zinc-blende ZnTe, hydrogen–phosphorus defect pair (H(i)–P(Te)), global-minimum configuration found for each charge state; HSE06 hybrid DFT (remark: not checked against measurements); Ω_rel at q = 0: -3.5 Å3; slope of the defect formation energy versus biaxial strain in the (001) plane (tensile positive) for charge state 0: 10 meV/%; minimum ∂E_form/∂ε over orientations, uniaxial tension along [110] with lateral relaxation, charge state 0: -5 meV/%; highest slope of formation energy vs. tensile strain among defect orientations, uniaxial stress along [110], charge 0: 15 meV/%
N on O's site near the interface of amorphous HfO2 on amorphous In3GaZn2O8, 0.5 Å into the amorphous In3GaZn2O8 from interface 1, at a site bonded to 1 Ga + 1 Hf + 1 Zn; HSE06 hybrid DFT (remark: one site in one model; the glass itself may hold the carrier; includes a wider rearrangement of the stack; not converged with the cell's size; this method missed its lab check; includes rebonding); mass-weighted atomic displacement on charge capture or emission, ΔQ (+5/0): 41.6 amu^½ Å
bare Co(0001), C atom (in C2H6Al; bonded to 3 H and Al; C-Al 1.95 Å) of the adsorbed product of the step AlHMe2 → AlMe2* + H*, coverage 1.19 per nm²; r2SCAN on r2SCAN+rVV10 geometries (remark: the product may have lower forms); ground-state q_Bader(C): -0.72 e; final-state partial charge on C from Bader analysis, including the charge of the core hole: -1.36 e; ΔN_Bader of the adsorbate (core-hole state minus ground state, overestimates charge transfer): 0.56
LaCl3 in its bulk form (P63/m), etch reaction LaCl3(s) + 2 H2O(g) → LaCl(OH)2(g) + 2 HCl(g); ωB97M-V//r2SCAN+rVV10 (remark: only r2SCAN+rVV10 has a lab check's verdict); energy of the overall reaction per atom removed: 4.93 eV
CH3C on Al-terminated Ni2Al3(10-11); r2SCAN+rVV10//rev-vdW-DF2 (remark: the same calculation in rev-vdW-DF2 missed its lab check); formation energy relative to CH4(g) and H2(g): 1.01 eV
rearranged form of bare C54-TiSi2(001), after adsorbing 3.8 I per nm², removal of one surface atom as TiI(g), 1.57 nm² cell; r2SCAN+rVV10 (remark: not checked against measurements; a rebuilt layer, which a real surface needn't reach; an upper bound; r2SCAN+rVV10's magnetism here may be an artefact); removal energy at the easiest site found, with any ligands taken from the surface: 6.01 eV
MoCl5⁺ + NiPr2 + 2e⁻ channel in electron ionization of gas-phase MoCl5(NiPr2); PBE0-D3(BJ)//ωB97X-D3(BJ) (remark: not checked against measurements); 0 K thermochemical threshold energy: 10.26 eV
monoclinic ordered In0.125Al0.875N (Cm, monoclinic), scandium atom occupying an indium lattice site, atomically ordered alloy; DD-RSH-CAM; full width at half maximum of the emission band at 300 K for electron capture at charge +1: 0.60 eV